the reaction Mo((CH3)3CN)2(C2H4)Cl* → Mo((CH3)3CN)2Cl* + C2H4* on Mo(110) was studied in r²SCAN+rVV10//rev-vdW-DF2 (remark: this method puts whole depositions too far uphill), where its reaction energy (each species adsorbed separately) equals -0.31 eV.
the gas-phase dissociative ionization e⁻ + Sb(OMe)3 → Sb(OMe)2⁺ + OCH3 + 2 e⁻ was studied in CCSD(T)//ωB97X-D3(BJ) (remark: not checked against measurements), where its thermochemical threshold energy at 0 K equals 10.31 eV.
The silicon-tungsten pair (Si_Hf–W_Hf) in m-hafnium oxide (charge +2, C1 symmetry, local vibrational mode: the highest of 2, mainly a stretch of O-Si) was studied in PBEsol at r²SCAN's lattice (remark: its lab check passed, but had no case like this), where its harmonic wavenumber equals 921 cm-1.
the non-polar Pbcn phase of HfO2 with 3.12% of the cations replaced by Pb and 1.56% of the O sites vacant for charge compensation (fully relaxed, single Hf31PbO63 SQS) was studied in HSE06 on r²SCAN+rVV10 geometries (remark: not checked against measurements), where its calculated band gap (counting any defect levels) equals 4.63 eV.
substitutional N at the O site in a-InGaZnO with In:Ga:Zn = 1:1:4 (O site originally coordinated by three Zn at 1.87, 1.92 and 1.93 Å and one In at 2.24 Å) was studied in r2SCAN (remark: a learned potential made the glass; not checked against measurements, and a related check on crystals missed; one site in one model; in a larger cell the conduction band may take its electrons), where its reaction energy of filling the O vacancy (negative if favourable) (from ½N2, charge 0 when empty and -1 when filled, Fermi level at the conduction band minimum) equals 1.15 eV and its reaction energy of filling the O vacancy (negative if favourable) (from ½N2, charge +2 when empty and -1 when filled, Fermi level at the conduction band minimum) equals 0.70 eV.
The reaction HfCp(NMe2)3 → Hf(C5H5)(NMe2)2* + NMe2* (HfCp(NMe2)3 = (cyclopentadienyl)tris(dimethylamido)hafnium) at a full inhibitor layer of butylphosphonic acid (bound by BuPO3H2 → PC4H10O3* + ½ H2; 5.7 per nm²) on pristine Ru(0001) (1.57 nm² supercell) was studied in rev-vdW-DF2//r²SCAN+rVV10 (remark: not checked against measurements; a surface atom is drawn up, over an unknown barrier; the reference layer relaxed to a lower form; the top may be a constrained point on the way into the layer), where its transition-state energy (relative to the separated reactants) equals 6.05 eV and its shift of the transition-state energy by the inhibitor (inhibited less uninhibited surface, each at its best site) equals 7.82 eV.
The reaction O-H* + Ti(NMe2)4 → O-Ti(NMe2)3* + HNMe2 (Ti(NMe2)4 = tetrakis(dimethylamido)titanium) at a full inhibitor layer of acetic acid (bound by AcOH + OH* → C2H3O2* + H2O; 3.4 per nm²), less one molecule per cell, on non-crystalline SiO2 with 4.1 surface OH groups per square nanometer (1.45 nm² supercell) was studied in rev-vdW-DF2//r²SCAN+rVV10 (remark: not checked against measurements; one patch of a glass that a learned potential made; the separated products may be too high; the slab has a lower form), where its reaction energy (from the separated reactants to the separated products) equals -0.85 eV.
Within harmonic transition-state theory on r²SCAN+rVV10//rev-vdW-DF2, the reaction PH2* → PH* + H* on Ir(111) (remark: the same calculation in rev-vdW-DF2 missed its lab check on barriers) is found to have a log10 of the forward rate constant in s⁻¹ (200 °C) of 11.2, a log10 of the forward rate constant in s⁻¹ (300 °C) of 11.5, a log10 of the forward rate constant in s⁻¹ (400 °C) of 11.7 and a log10 of the backward rate constant in s⁻¹ (300 °C, per site at unit coverages) of 4.4.
Within PBEsol, the P21/c monoclinic phase of HfO2 with B dopants at 12.5% of cation sites and charge-neutralizing O vacancies at 3.12% of sites (fully relaxed, single Hf28B4O62 SQS) (remark: not checked against measurements) is found to have an energy relative to the polar Pca21 phase of -72.1 meV per formula unit.
An O atom (neighbours In at 2.04 Å (which has 4 O), Zn at 2.07 Å (4 O), In at 2.10 Å (6 O), In at 2.11 Å (6 O)) in amorphous 2:1:1 indium-gallium-zinc oxide (melt-quench model no. 7, without defects) was studied in r²SCAN ΔSCF (remark: not checked against measurements; a learned potential made the glass), where its core-level O 1s binding-energy shift (relative to its element's mean in the defect-free film) equals 0.24 eV.
Within LAK on r²SCAN geometries, a Ga atom (bonded to 6 O; to 5 O without the defect; 3.50 Å from the defect) at interstitial H (charge -1; as a hydroxyl; nearest metals Ga at 2.4 Å, Ga at 2.4 Å, Ga at 2.8 Å, Ga at 3.2 Å and Ga at 3.4 Å) in amorphous-phase Ga2O3 (remark: such values missed their lab check; a learned potential made the glass; metals trap two of the electrons, and in HSE06 such forms are almost never as stable as charge +1; includes a lasting rearrangement of the glass) is found to have a quadrupole coupling C_Q of ⁷¹Ga of 17.1 MHz.
Within scalar-relativistic r²SCAN, the isolated neutral Cr–Ni diatomic system (most stable electronic state found, E = 0 for the dissociated atoms) (remark: not checked against measurements) is found to have an interaction energy (1.2 Å apart) of 22.09 eV, an interaction energy (1.3 Å apart) of 12.69 eV, an interaction energy (1.4 Å apart) of 7.069 eV, an interaction energy (1.5 Å apart) of 3.691 eV, an interaction energy (1.6 Å apart) of 1.669 eV and an interaction energy (1.8 Å apart) of -0.249 eV.
An osmium dopant on an aluminum site (Os_Al) in 2H-aluminum nitride (charge +1, atom: N with 3 Al at 1.91 Å and 1 Os at 1.96 Å, 2.0 Å from the defect) was studied in HSE06 ΔSCF on r²SCAN geometries (remark: such values missed their lab check), where its core-level N 1s binding-energy shift (relative to the perfect crystal) equals 1.12 eV.
An O atom (bonded to 3 Hf at 2.04 to 2.15 Å; 5.8 Å into the orthorhombic HfO2 from the interface) in a stack of orthorhombic HfO2(100) on amorphous Al2O3 was studied in HSE06 (remark: one small model of the interface), where its intrinsic-atomic-orbital (IAO) charge of O (ground state) equals -0.78 e.
Within RPBE on r²SCAN+rVV10 geometries, lone lead adatom on suspended monolayer graphene with a subnanometre one-ring pore (six C atoms removed) whose 6 edge atoms are each capped by one hydrogen atom (remark: the same calculation in r2SCAN+rVV10 missed its lab check) is found to have a binding energy (at its deepest site, against the free atom, positive if bound) of 0.53 eV, an energy relative to the free atom (at the transition state for passing through) of 1.43 eV, an energy relative to an adatom on the pristine sheet (at its deepest site) of -0.56 eV and an energy relative to an adatom on the pristine sheet (at the transition state for passing through) of 1.41 eV.
The carbon-vacancy pair (C_O–Va_O) in anatase (titanium dioxide) (in the most stable geometry along its diffusion pathway) was studied in r2SCAN (remark: a rival form or path lies close; not checked against measurements), where its relaxation volume (charge 0) equals 8.2 Å³.
Mg-Hf co-doped wurtzite GaN with 25% Mg and 25% Hf on the cation sites (0 GPa, one Ga24Mg12Hf12N48 quasirandom supercell, spatially uniform +P to −P switching through P6_3/mmc) was studied in PBEsol (remark: not checked against measurements), where its switching barrier equals 102.4 meV per formula unit, its energy of the reversed state relative to the start, with the dopants left in place equals -2.2 meV per formula unit and its spontaneous polarization (half the charge switched along c) equals 109.4 μC/cm².
A surface Si atom (bonded to 4 Ni and Si, and to N of the adsorbate; 0.2 Å above the adsorbate-free surface's top heavy atom; one of 2 alike) beside reacted N2H4 (split into 2 × NH2 (on Si)) on clean (010)-oriented NiSi surface (Pnma convention, b shorter than a and c) (coverage 0.89 × 10¹⁴ cm⁻²) was studied in r²SCAN on r²SCAN+rVV10 geometries (remark: the thin slab distorts; the surface is metastable, as it has a lower form; other products may be lower), where its Bader charge of Si (ground state) equals 1.09 e, its Bader charge of Si (with the core hole, counting its charge) equals 0.40 e and its range of the initial-state Si 2p3/2 shifts over the like atoms (highest less lowest) equals 0.09 eV.
Within RPBE, V_Ti–V_Si complex in pentatitanium trisilicide (space group P6_3/mcm, #193) (remark: the same calculation in r2SCAN missed its lab check on diffusion in compounds; uses lower magnetic states in which it wasn't relaxed) is found to have a migration barrier (in the basal plane) of 1.77 eV, an activation energy of diffusion, formation plus migration (in the basal plane, stoichiometric crystal at 300 °C) of 5.79 eV, a migration barrier (along c) of 1.03 eV and an activation energy of diffusion, formation plus migration (along c, stoichiometric crystal at 300 °C) of 5.05 eV.
gaseous Hf(EtCp)(NMe2) (name: (dimethylamido)(ethylcyclopentadienyl)hafnium) was studied in ωB97M-V//ωB97X-D3(BJ) (remark: spin-contaminated), where its ground-state spin multiplicity equals 1.
Within BEEF-vdW on rev-vdW-DF2 geometries, an ordered monolayer of the alkene C14H12 (Si-H* + R-CH=CH2 → Si-CH2CH2R*, R = biphenyl-4-yl) on H/Si(111) (1 ML, on-top sites) (2-molecule cell, 3.91 molecules/nm²) (remark: not checked against measurements) is found to have a reaction energy per molecule (from the uncoated surface and the gas, negative if favourable) of -1.73 eV.
A Ga atom (bonded to 4 As at 2.45 to 2.47 Å; 9.0 Å into the GaAs from the interface) in a stack of Al2O3-covered, gallium-terminated GaAs(001) was studied in r²SCAN ΔSCF on HSE06 geometries (remark: atoms' shifts narrowly missed their lab check; one small model of the interface), where its core-level Ga 2p binding-energy shift (relative to the mean line inside the GaAs) equals 0.01 eV.
Within a collision-limit estimate on CCSD(T)//PBE0-D3(BJ), the gas-phase reaction SnCl2(NMe2)2 → SnCl2(NMe2) + NMe2 (remark: not checked against measurements) is found to have a log10 of an upper bound on the high-pressure rate constant in s⁻¹ (200 °C) of -4.1, a log10 of an upper bound on the high-pressure rate constant in s⁻¹ (300 °C) of 0.3 and a log10 of an upper bound on the high-pressure rate constant in s⁻¹ (400 °C) of 3.3.
Within optB88-vdW on rev-vdW-DF2 geometries, an ordered monolayer of the phosphonic acid C18H39O3P (R-PO(OH)2 → RPO3* + H2, R = octadecyl) on clean copper (100) surface (1-molecule cell, 3.94 molecules/nm²) (remark: this kind of calculation missed its lab check; such changes were mostly too negative; noisy by about 0.05 eV) is found to have a change in work function on coating of -0.02 eV.